Simulation summary

1. tetragonal SnSi₂ in I4/mmm: DFT (PBE) theoretical density 4.903 g/cc, mean nearest-neighbor separation 2.681 angstrom, lattice parameter along the a axis 3.378 angstrom, c-axis lattice parameter 10.38 angstrom, minimum distance from Sn to any other atom 2.999 angstrom
2. monoclinic AlGaAs₂ in Cm, ordered P1 structure: GFN1-xTB (tight binding) volume per atom 22.8 Å^3/atom